DFT results

Compound; Space group; Case; Method; Remark; Formation energy with Fermi level in mid gap [eV]; Most stable charge with Fermi level in mid gap [e]
alpha-GeSe; Pnma; I on Se's site, with the pure elements as reservoirs; rev-vdW-DF2 with HSE06 band edges; not checked against measurements; 0.69; 1